According to transition-state theory on PBEsol with r²SCAN+rVV10's prefactor, the Pd monomer at an A step (square microfacet) on Al(111) (remark: the same calculation in r2SCAN+rVV10 missed its lab check on barriers; the adatom is metastable, as it's lower once it enters or rearranges the surface) has a rate per path of hopping along the step's foot (25 °C) of 120 s⁻¹, a rate per path of hopping along the step's foot (100 °C) of 15000 s⁻¹, a rate per path of hopping along the step's foot (250 °C) of 3.8e+06 s⁻¹ and a rate per path of hopping along the step's foot (400 °C) of 8.1e+07 s⁻¹. According to transition-state theory on RPBE with r²SCAN+rVV10's prefactor, Au/Ag(111) (single adatom, B step, triangular microfacet) (remark: the same calculation in r2SCAN+rVV10 missed its lab check on barriers) has a rate per path of hopping along the step's foot (25 °C) of 6.6e+06 s⁻¹, a rate per path of hopping along the step's foot (100 °C) of 7.7e+07 s⁻¹, a rate per path of hopping along the step's foot (250 °C) of 1.3e+09 s⁻¹ and a rate per path of hopping along the step's foot (400 °C) of 6.1e+09 s⁻¹.